DFT results

Within DFT (r2SCAN), Ca3GeO5 (Pmn2_1) is found to have an E_form of -2.86 eV/atom.
Within DFT (r2SCAN), Y3Zr7Pt6 (Amm2) is found to have an E_form of -0.95 eV/atom.
Within DFT (r2SCAN), NaGa4 (I4/mmm) is found to have an E_form of -0.18 eV/atom.
Within DFT (r2SCAN), BaCO3 (R3m) is found to have an E_form of -2.43 eV/atom. As measured, BaCO3 (witherite, Pnma) has a formation enthalpy of -1218.8 kJ/mol, or -2.5264 eV/atom (298.15 K).
Within r²SCAN+rVV10, matlockite-type BaBrF (P4/nmm) is found to have an E_form of -3.48 eV/atom.
CdAl2Te4 (I-42m) was studied in HSE06+D3, where its E_form equals -0.50 eV/atom.
Within HSE06+D3, Bi2CdO4 (R-3m) is found to have an E_form of -0.98 eV/atom.
Ba3(BO3)P (P6_3/mmc) was studied in DFT (r2SCAN), where its E_form equals -2.50 eV/atom.
Within r²SCAN+rVV10, antiperovskite Ba3SnO is found to have an E_form of -1.67 eV/atom.
SrSI (P2_1/c) was studied in rev-vdW-DF2, where its E_form equals -1.64 eV/atom.
Ca4Bi2Te (I-42d) was studied in r²SCAN+rVV10, where its E_form equals -1.32 eV/atom.
Y3AsO6 (P-1) was studied in r²SCAN+rVV10, where its E_form equals -3.22 eV/atom.